DFT results

When the aqueous cleavage of the Si-O bond of Si(CH3)3-OSiH3 (a cluster model of a low-k organosilicate) by water (helped by NH4⁺) (direct mechanism with no adduct intermediate, 3 additional explicit waters, etchant concentration 1 mol/L) is calculated with r2SCAN-D4/SMD//B3LYP-D4 (remark: this method missed its lab check; the change with temperature is unreliable), the log10 of the Eyring rate per bond in s⁻¹ (80 °C, 1 mol/L of etchant) is -6.1.
When the reaction In(OH)$_{2}$(H$_{2}$O)-PH$_{2}$ + CH3COOH (aq, In-P cleavage, InP cluster model) (pathway with the entering group first bound to the metal, at 1 M etchant with 3 more explicit waters) is calculated with PBE0-D3(BJ)/SMD//B3LYP-D4 (remark: this method missed its lab check; the change with temperature is unreliable; the metal has fewer neighbors than in many solids, so may react far more easily than its film; the metal may hold too few waters; ωB97M-V's barriers on metals are below measured ones), the log10 of the Eyring rate per bond in s⁻¹ (80 °C, 1 mol/L of etchant) is -0.5.
We ran ωB97M-V/C-PCM//B3LYP-D4 on HF-induced Si–Si bond scission in the silicon model cluster SiH(SiH$_{3}$)$_{2}$–SiH$_{3}$ in the aqueous phase (direct mechanism with no adduct intermediate, 3 additional explicit waters, etchant concentration 1 mol/L) (remark: this method missed its lab check; the change with temperature is unreliable) and found that its log10 of the Eyring rate per bond in s⁻¹ (80 °C, 1 mol/L of etchant) is -7.5.
We ran r2SCAN-D4/SMD//B3LYP-D4 on the aqueous cleavage of the Si-O bond of Si(CH3)-O at a corner of the cage Si4O6, whose other corners bear H (a cluster model of a low-k organosilicate) by water (helped by H3PO4) (direct mechanism with no adduct intermediate, 3 additional explicit waters, etchant concentration 1 mol/L) (remark: this method missed its lab check; the change with temperature is unreliable) and found that its log10 of the Eyring rate per bond in s⁻¹ (80 °C, 1 mol/L of etchant) is 1.2 and its log10 of the Eyring rate per bond in s⁻¹ (160 °C, 1 mol/L of etchant) is 1.5.
We ran ωB97M-V/C-PCM//B3LYP-D4 on Ge-Ge bond oxidation by HO$_{2}$⁻ in water (Ge cluster model GeH$_{2}$F-GeH$_{3}$) (multistep oxidation in 1 M etchant with 3 extra explicit solvent waters) (remark: this method missed its lab check; the change with temperature is unreliable; probably too high, as this functional overestimates saddles with a long O-O bond; ωB97M-V's barriers for Ge and SiGe are far above those from measured etch rates) and found that its log10 of the Eyring rate per bond in s⁻¹ (80 °C, 1 mol/L of etchant) is -0.1.
We ran DLPNO-CCSD(T)/CBS//B3LYP-D4 plus ωB97M-V/SMD solvation on the F⁻-assisted reaction Si(OH)F$_{2}$-OSiH$_{3}$ + H2O (aq, Si-O cleavage, SiO$_{2}$ cluster model) (1 M etchant, 3 more waters treated explicitly, associative channel) (remark: this method missed its lab check; the change with temperature is unreliable) and found that its log10 of the Eyring rate per bond in s⁻¹ (80 °C, 1 mol/L of etchant) is 3.3.
When the wet-etch reaction in which aqueous OH⁻ breaks the Si-Si bond of silicon modeled as a Si(OH)$_{3}$-SiH$_{3}$ cluster (1 M etchant, 4 more waters treated explicitly, associative channel) is calculated with PBE0-D3(BJ)/SMD//B3LYP-D4 (remark: this method missed its lab check; the change with temperature is unreliable), the log10 of the Eyring rate per bond in s⁻¹ (80 °C, 1 mol/L of etchant) is 3.9.
We ran r2SCAN-D4/SMD//B3LYP-D4 on the aqueous oxidation of the Si-Si bond of SiH2-SiH2 in the ring SiH2(SiH2)3 (a cluster model of amorphous silicon) by HO2⁻ (multistep oxidation in 1 M etchant with 3 extra explicit solvent waters) (remark: this method missed its lab check; the change with temperature is unreliable) and found that its log10 of the Eyring rate per bond in s⁻¹ (80 °C, 1 mol/L of etchant) is 8.0.
When the aqueous cleavage of the Si-O bond of SiF3-OH by OH⁻ (1 M etchant, 3 more waters treated explicitly, associative channel) is calculated with r2SCAN-D4/SMD//B3LYP-D4 (remark: this method missed its lab check; the change with temperature is unreliable), the log10 of the Eyring rate per bond in s⁻¹ (80 °C, 1 mol/L of etchant) is 4.6.
We ran PBE0-D3(BJ)/SMD//B3LYP-D4 on the H$_{2}$SO$_{4}$-promoted aqueous-phase hydrolysis of the Si-O linkage in the Si(OH)F$_{2}$-OSiH$_{3}$ cluster representing SiO$_{2}$ (3 more waters included explicitly, 1 mol dm⁻³ etchant with its components already associated, proceeds associatively) (remark: this method missed its lab check; the change with temperature is unreliable) and found that its log10 of the Eyring rate per bond in s⁻¹ (80 °C, 1 mol/L of preassociated etchant) is 3.0 and its log10 of the Eyring rate per bond in s⁻¹ (160 °C, 1 mol/L of preassociated etchant) is 3.0.
When the HF-induced splitting of the Si–N bond in a water-solvated silicon nitride cluster (Si(OH)F$_{2}$-NHSiH$_{3}$) (1 M etchant, 3 more waters treated explicitly, associative channel) is calculated with ωB97M-V/C-PCM//B3LYP-D4 (remark: this method missed its lab check; the change with temperature is unreliable; ωB97M-V's Si-N barriers are far below those from measured etch rates), the log10 of the Eyring rate per bond in s⁻¹ (80 °C, 1 mol/L of etchant) is 5.2.
We ran LC-ωPBE-D3(BJ)/SMD//B3LYP-D4 on the H$_{3}$PO$_{4}$-promoted aqueous-phase hydrolysis of the Si-N linkage in the Si(NH$_{2}$)$_{3}$-N(CH$_{3}$)SiH$_{3}$ cluster representing SiCN (1 M etchant, 3 more waters treated explicitly, associative channel) (remark: this method missed its lab check; the change with temperature is unreliable; probably overstates the barrier, as another protonated group would leave first; rough, as its top isn't a saddle; B3LYP-D4 and ωB97M-V disagree, so the saddle may be misplaced; ωB97M-V's Si-N barriers are far below those from measured etch rates) and found that its log10 of the Eyring rate per bond in s⁻¹ (80 °C, 1 mol/L of etchant) is 0.2 and its log10 of the Eyring rate per bond in s⁻¹ (160 °C, 1 mol/L of etchant) is 2.5.
We ran ωB97M-V/C-PCM//B3LYP-D4 on the aqueous oxidation of the Si-Si bond of SiH-Si across the dimer of a nine-atom cage cut from Si(100) and capped with H (a cluster model of silicon) by peracetic acid (+3 explicit H2O, 1 M etchant, 1-step oxidation) (remark: this method missed its lab check; the change with temperature is unreliable) and found that its log10 of the Eyring rate per bond in s⁻¹ (80 °C, 1 mol/L of etchant) is -7.5.
We ran LC-ωPBE-D3(BJ)/SMD//B3LYP-D4 on the aqueous cleavage of the Si-H bond of Si(SiH3)3-H (a cluster model of silicon) by two HF (3 extra explicit H2O, [preassociated etchant] = 1 M, direct route, no adduct) (remark: this method missed its lab check; the change with temperature is unreliable) and found that its log10 of the Eyring rate per bond in s⁻¹ (80 °C, 1 mol/L of preassociated etchant) is -4.2.
When HCl-induced Si–Si bond scission in the silicon model cluster Si(OH)$_{3}$–SiH$_{3}$ in the aqueous phase (3 extra explicit H2O, [preassociated etchant] = 1 M, direct route, no adduct) is calculated with LC-ωPBE-D3(BJ)/SMD//B3LYP-D4 (remark: this method missed its lab check; the change with temperature is unreliable), the log10 of the Eyring rate per bond in s⁻¹ (80 °C, 1 mol/L of preassociated etchant) is -8.1.
We ran PBE0-D3(BJ)/SMD//B3LYP-D4 on the reaction of H$_{3}$PO$_{4}$ with GaCl$_{2}$(H$_{2}$O)–PH$_{2}$ (model compound for GaP) that cleaves the Ga–P linkage in aqueous solution (pathway with the entering group first bound to the metal, at 1 M etchant with 3 more explicit waters) (remark: this method missed its lab check; the change with temperature is unreliable; the metal has fewer neighbors than in many solids, so may react far more easily than its film; the metal may hold too few waters; ωB97M-V's barriers on metals are below measured ones) and found that its log10 of the Eyring rate per bond in s⁻¹ (80 °C, 1 mol/L of etchant) is 5.6 and its log10 of the Eyring rate per bond in s⁻¹ (160 °C, 1 mol/L of etchant) is 4.9.